scandium palladium gallium germanide (Sc2Pd2Ga3Ge) in Cm, no. 8
functional: r2SCAN
C11: 212 GPa
C12: 72.7 GPa
C13: 73.4 GPa
C22: 204 GPa
C23: 102 GPa
C33: 173 GPa

scandium lead nitride (Sc4Pb2N) in I4/mmm, no. 139
functional: r2SCAN
net magnetization: 0.08 μB per atom

C12H11ClN4O2 in P-1, no. 2
functional: r²SCAN+rVV10
energy above the ground-state hull: 301 meV per atom
cohesive energy of the solid: 4.94 eV atom⁻¹
density: 1.55 g/cm3

AgMg2InS4 in Cm
functional: r²SCAN shifted to the HSE06 gap
theoretical absorption onset relative to the band gap: 0.23 eV
optical absorption edge at 10 μm⁻¹ (direct transitions only): 3.99 eV
589 nm absorption coefficient due to k-conserving transitions: 1.3 per μm
photovoltaic efficiency limit of a 0.5 μm film from direct optical transitions: 21.8 %

Cs5Se3 in I4/m
functional: r²SCAN+rVV10
shortest Se–Se bond length: 2.41 Å
shortest Cs–Cs bond length: 3.36 Å
dNN(Cs–Se): 3.50 Å

MgSc4S5 in I4/m
functional: r2SCAN
dNN(Mg–S): 2.55 Å
dNN(Sc–S): 2.58 Å

dysprosium ruthenium silicide (Dy3Ru4Si12) in Cmce, no. 64
functional: r2SCAN
dNN(Ru–Si): 2.31 Å
dNN(Dy–Si): 2.96 Å

strontium tantalum oxynitride in Cc, no. 9
functional: r2SCAN
bulk modulus (K): 160 GPa

caesium perbromate in I41/amd, no. 141
functional: r2SCAN
theoretical energy gap: 4.22 eV

Ba8As4OF2 in I4/mmm, no. 139
functional: r²SCAN+rVV10
dNN(Ba–O): 2.54 Å
dNN(Ba–F): 2.58 Å
dNN(Ba–As): 3.25 Å

intermetallic Pd2Au5Ga in Pbam, no. 55
functional: r2SCAN
density of states at the Fermi level: 0.26 per eV per atom

barium zinc uranium oxide (Ba3ZnU2O9) in P-3m1, no. 164
functional: r²SCAN+U shifted to the HSE06 gap
static refractive index n(0): 2.05
optical permittivity ε_opt: 4.18
refractive index at a wavelength of 589 nm: 2.09
birefringence in the long-wavelength limit: 0.015
optical birefringence at 589 nm: 0.016
Abbe number Vd: 33

SrGeOS in Pbcm, no. 57
functional: r2SCAN
Ge NQCC (absolute value): 74.3 MHz
maximum germanium nuclear quadrupole resonance (NQR) frequency: 12.4 MHz
principal EFG component Vzz at the O site: 8.63 ×10²¹ V/m²
oxygen electric field gradient (EFG) asymmetry parameter: 0.08
O NQCC (absolute value): 5.34 MHz
maximum oxygen nuclear quadrupole resonance (NQR) frequency: 1.60 MHz

intermetallic MgAuZn in P63/mmc, no. 194
functional: r2SCAN
bare Drude plasma energy: 8.02 eV
smallest eigenvalue of the unscreened plasma frequency tensor: 7.56 eV
energy of the lowest plasmon mode: 8.23 eV
−ε1/ε2 at 633 nm: 1.9
solar absorptance αs (opaque): 19 %
luminous transmittance of a 10 nm thick film: 35 %

Hf3GeB in Cmcm
functional: r2SCAN
interband imaginary permittivity ε″ at 0.5 eV: 45
interband imaginary permittivity ε″ at 0.75 eV: 31
interband imaginary permittivity ε″ at 1 eV: 24
interband imaginary permittivity ε″ at 1.25 eV: 21
interband imaginary permittivity ε″ at 1.5 eV: 21
interband imaginary permittivity ε″ at 2 eV: 18

Sr4Bi4Mn2Nb4O23 in C2/m, no. 12
functional: r²SCAN+U
net magnetization: 0.00 μB per atom